transition-state theory on HSE06-D3(BJ)//r²SCAN+rVV10 gives the reaction Ge2H6 → GeH3* + GeH3* on a-HfO$_2$ with an OH site density of 6.7 sites/nm² (1.19 nm² surface unit cell, gas-phase pressure of 10 Pa) (remark: r2SCAN+rVV10 missed its lab check on sticking probabilities; a lower path may exist; one patch of a glass that a learned potential made; with estimated vibrations) a log10 of the rate constant of the reaction from the adsorbed state in s⁻¹ (250 °C) of 1.0. transition-state theory on r²SCAN+rVV10 predicts that the reaction Mo(CO)6 → Mo(CO)5* + CO* at a full inhibitor layer of pyridine (bound by pyridine → C5H4N* + ½ H2; 4.5 per nm²), less one molecule per cell, on pristine (100) surface of TiN (1.78 nm² surface unit cell, gas-phase pressure of 10 Pa) (remark: not checked against measurements; its electronic state is in doubt; with estimated vibrations) has a Arrhenius activation energy of the reaction from the adsorbed state (250 °C) of 1.01 eV, a log10 of the prefactor of the reaction from the adsorbed state in s⁻¹ (250 °C) of 10.6, a log10 of the rate constant of the reaction from the adsorbed state in s⁻¹ (250 °C) of 0.9 and a log10 of the forward rate per site in s⁻¹, ignoring the reverse reaction (250 °C) of -7.5.